Crystal & Symmetry & System & Theory & Remark & Result \\
\hline
clean Cu(110) & - & reaction Hf(NMe2)4 → C8H23HfN4* + H* (by C-H scission; Hf(NMe2)4 = tetrakis(dimethylamido)hafnium) at a full inhibitor layer of butanethiol (bound by BuSH → C4H9S* + ½ H2; 5.6 per nm²), less one molecule per cell,, 1.08 nm² supercell, gas pressure 10 Pa & transition-state theory on optB88-vdW//r2SCAN+rVV10 & not checked against measurements; a product has no bond to the surface, and might desorb; the inhibitors move aside, over an unknown barrier; with estimated vibrations & common logarithm of the rate coefficient for the reverse process (per second) at 250 °C 9.5 \\
Hf & P63/mmc & substitutional La solute on the Hf site at the (0001) deformation fault (I2) & r2SCAN & this method missed its lab check & change in fault energy per 1% of sites, estimated for a dilute random solid solution -11.8 mJ/m² \\